DFT results

NiSbO₄ (space group Cmmm) was studied in r²SCAN, from the optical spectrum, where its free-carrier plasma energy equals 2.33 eV.
Sc₂RuAl₃ (space group P6₃/mmc) was studied in r²SCAN, from the optical spectrum, where its free-carrier plasma energy equals 2.37 eV.
Within r²SCAN, from the optical spectrum, YCu₂Sn₂ (space group P4/nmm) is found to have a free-carrier plasma energy of 4.81 eV.
Within r²SCAN+D4, from the optical spectrum, Rh₃Al₄ (space group R3̄m) is found to have a free-carrier plasma energy of 5.48 eV.